First-principles data

a 3-atom W cluster on bare monoclinic HfO2(-111), unreacted with the surface by rev-vdW-DF2 (remark: the same calculation in r2SCAN+rVV10 missed its lab check; rests on an intact structure that is metastable against reacting with the surface; the flat form isn't level) => energy of the heaped or upright form less the flat-lying form 0.23 eV
Ru (ruthenium) (P6₃/mmc), Co substituting for Ru at the I2 intrinsic stacking fault on (0001) by r2SCAN => m_Co at the fault-plane nearest site 1.80 μB, m_Co away from the fault (bulk-like site) 1.57 μB
Rh (Fm-3m), Si migration by the vacancy mechanism, on Rh's site, paired with a vacancy of Rh by RPBE on r2SCAN geometries (remark: not checked against measurements) => E_m (3D) 1.04 eV, peak energy of the highest impurity–vacancy exchange step, measured from the most strongly bound impurity–vacancy pair 0.39 eV, solute–vacancy binding energy (positive = attractive) 0.16 eV
α-quartz silica, Zr substitutional on Si (ZrSi), charge -1, spin 1/2, about C2 symmetry, nucleus: Zr with 4 O at 2.00 to 2.02 Å, part of the defect and with the most spin by PBEsol on HSE06 geometries (remark: not checked against measurements; a lower, rearranged state exists) => ⁹¹Zr nuclear quadrupole coupling constant (NQCC) -58.4 MHz
wurtzite Zn₀.₆₇Mg₀.₃₃O:Y with 8.33% cation-site substitution and 4.17% of cation sites vacant for charge compensation, stress-free, one quasi-random Zn26Mg16Y4O48 cell, single domain by r2SCAN+rVV10 (remark: this method missed its lab check) => piezo coefficient d33 23.3 pm/V, piezo coefficient d31 -10.7 pm/V, piezo coefficient d15 -14.0 pm/V, piezoelectric strain coefficient d33,f of a laterally clamped film, along c 9.89 pm/V
reaction Ir(Me-amd)* + O* → Ir* + CH3NC(CH3)(O)NCH3* on Ir(111), Me-amd: N,N'-dimethylacetamidinate by rev-vdW-DF2 (remark: this method puts whole depositions too far uphill) => surface reaction energy ΔE, each adsorbate in its own cell 1.17 eV
Ni₂Si (dinickel silicide) (Pnma), one F atom captured by the Ni monovacancy, the lowest of the inequivalent Ni sites, F next to 1 Si by r2SCAN => F vibrational energy ħω (lowest of three modes, frozen host lattice) 22 meV, F vibrational energy ħω (middle of three modes, frozen host lattice) 28 meV, highest F vibrational frequency ħω in the rigid-lattice approximation 58 meV
CrB-type nickel monoboride, (001) top surface, current along [100], single crystal with fully diffuse surfaces by r2SCAN + a Boltzmann size-effect model (remark: not checked against measurements; its bulk resistivity comes from a calculation that missed its lab check) => thin-film resistivity at 295 K and 5 nm thickness 33.2 uOhm cm, thin-film resistivity at 295 K and 10 nm thickness 22.2 uOhm cm, thin-film resistivity at 295 K and 20 nm thickness 16.5 uOhm cm
Si₂N₂O layer on Si(001), Si dangling bond (backed by three Si, a centre of the Pb family) near the interface, 0.8 Å into the Si from interface 1, total charge +1, reaction: Si-H → bare Si + H in a nearby bond by r2SCAN (remark: one path at one site in one model; the same calculation in HSE06 missed its lab check) => energy of the transition state relative to the neutral passivated site alone and a hole at the valence edge of Si 2.33 eV, energy of the final state relative to the neutral passivated site alone and a hole at the valence edge of Si 1.46 eV
h-boron nitride, H interstitial (Hᵢ), at the measured lattice, charge +1, C3v symmetry, local vibrational mode: the only one, mainly a stretch of N-H by HSE06 => harmonic wavenumber 3225 cm^-1
adsorbate-free Cu₂O(111), ordered monolayer of the sulfonic acid C12H26O3S (R-SO3H → RSO3* + H*, R = dodecyl, H* on a surface anion) by r2SCAN+rVV10 on rev-vdW-DF2 geometries (remark: not checked against measurements; a non-stoichiometric surface may be more stable; a small difference, which magnifies errors; at one density or more, not every molecule is bonded to the surface; at one density or more, protons moved, so the layer isn't quite the equation's product; at one density or more, includes a rearrangement of the surface) => ΔE_rxn per additional molecule for a coverage change from 3.23 to 4.84 nm⁻² (exothermic if negative) -1.8 eV
In-substituted wurtzite GaN (4.17% cation-site substitution), stress-free, one quasi-random Ga46In2N48 cell by r2SCAN (remark: not checked against measurements) => clamped static relative permittivity perpendicular to the c axis 9.75, static k value along c at fixed strain 10.79